Calculated properties

At the r²SCAN level, a (010)-oriented surface of monoclinic Bi3InTa12O36 (Cm) shows an E_surf of 1.26 J/m^2.
According to r²SCAN, a (123)-oriented surface of tetragonal TlLaMo2O8 (I-4) (remark: perhaps lowered by a distortion) has an E_surf of 0.43 J/m^2.
At the r2SCAN+rVV10 level, a (010)-oriented surface of monoclinic HgAu2GeTe3S (Cm) shows an E_surf of 0.33 J/m^2.
At the r2SCAN+rVV10 level, a (101)-oriented surface of tetragonal PbTe2 (I4/mcm) shows an E_surf of 0.39 J/m^2.
According to r²SCAN, a (110)-oriented surface of orthorhombic YAlN2 (Pna21) has an E_surf of 1.57 J/m^2.
According to r²SCAN, a (001)-oriented surface of triclinic Ca7PbZn24O32 (P1) has an E_surf of 0.67 J/m^2.
At the r2SCAN+rVV10 level, a (110)-oriented surface of D03 Ta3W shows an E_surf of 3.11 J/m^2.
At the r²SCAN level, a (100)-oriented surface of orthorhombic CaCu6In6 (Immm) shows an E_surf of 0.93 J/m^2.
At the r²SCAN level, a (103)-oriented surface of tetragonal BaCu9Sn4 (I4/mcm) shows an E_surf of 1.02 J/m^2.
According to r²SCAN, a (001)-oriented surface of tetragonal ordered Zr0.5Ti1.5As (I4mm) has an E_surf of 1.74 J/m^2.
According to r²SCAN, a (10-13)-oriented surface of trigonal Fe2Co3Ge (P-3m1) has an E_surf of 2.26 J/m^2.
According to r2SCAN+rVV10, a (10-10)-oriented surface of hexagonal Mg3In (P63/mmc) has an E_surf of 0.72 J/m^2.
According to r2SCAN+U, the (310) surface of Zn16TiW7O32 (C2) (remark: perhaps lowered by a distortion) has an E_surf of 0.54 J/m^2.
According to r2SCAN+rVV10, a (221)-oriented surface of tetragonal uranium tetraboride (P4/mbm) has an E_surf of 2.37 J/m^2.
At the r²SCAN level, a (210)-oriented surface of orthorhombic Sr2InGe3 (Pnma) shows an E_surf of 0.67 J/m^2.
According to r²SCAN, a (011)-oriented surface of orthorhombic ZrTi2S (Cmcm) has an E_surf of 1.96 J/m^2.
According to r²SCAN, a (10-11)-oriented surface of rhombohedral Zn3Al2Te6 (R3) has an E_surf of 0.44 J/m^2.
According to r²SCAN, a (011)-oriented surface of triclinic Sb17S27 (P1) has an E_surf of 0.16 J/m^2.
According to r²SCAN, the (101) surface of Ni15ZnGe4 (P4/mmm) has an E_surf of 2.33 J/m^2.
At the r2SCAN+rVV10 level, the (101) surface of InAsS4 (I-4) (remark: may be polar) shows an E_surf of 0.46 J/m^2.
At the r²SCAN level, a (11-20)-oriented surface of rhombohedral magnesium zirconate (R3c) (differently terminated) shows an E_surf of 1.70 J/m^2.
According to r²SCAN, a (10-13)-oriented surface of hexagonal YCuPb (P63mc) has an E_surf of 1.22 J/m^2.
According to GGA-PBEsol, a (311)-oriented surface of cubic Laves phase NdIr2 has an E_surf of 2.07 J/m^2.
At the r²SCAN level, the (100) surface of SrGaSbO5 (C2/c) shows an E_surf of 1.11 J/m^2.